Si DB with three O nearest neighbours near the interface of SiO2/4H-SiC, polar faces, 4.6 Å into the amorphous SiO2 from interface 1, the Si face, (0001), of 4H-SiC against SiO2, total charge 0, reaction: Si-F + H2O → Si-OH + HF by r²SCAN (remark: one path at one site in one model; not checked against measurements) => energy of the initial state relative to the neutral passivated site alone and H2O in the gas -0.27 eV, energy of the final state relative to the neutral passivated site alone and H2O in the gas 0.15 eV
LaRu2Al2B [P4/mmm], r2SCAN structure by PBEsol => ballistic conductance per area (across the (001) plane) 0.350 ×10¹⁵ S/m², ballistic conductance per area (across the (100) plane) 0.278 ×10¹⁵ S/m², ballistic conductance per area (across the (110) plane) 0.271 ×10¹⁵ S/m², ballistic conductance per area (across the (101) plane) 0.321 ×10¹⁵ S/m², ballistic conductance per area (across the (111) plane) 0.303 ×10¹⁵ S/m²
substitutional Ga on one Si site 3.1 Å below the Si-terminated PtSi(011) surface, shortest axis b, longest axis c by rev-vdW-DF2 => height of Ga above the clean surface's top atoms -3.03 Å, displacement of Ga from the lattice site 0.04 Å, distance from Ga to the nearest Pt 2.47 Å, distance from Ga to the nearest Si 2.90 Å, Bader charge of Ga 0.76 e, largest displacement of a host atom 0.13 Å
diamond cubic silicon, nickel substitutional, charge -1, spin 1/2, about Cs symmetry, nucleus: Si with 4 Si at 2.35 to 2.40 Å, 3.64 Å from the atom with the most spin, mean of 4 alike by r²SCAN on HSE06 geometries (remark: not the lowest state that a search found; the ground state is unsure; the isotropic part lacks core polarization) => isotropic ²⁹Si hyperfine coupling a -21.6 MHz, axial ²⁹Si hyperfine coupling b (A∥ = a + 2b) -2.59 MHz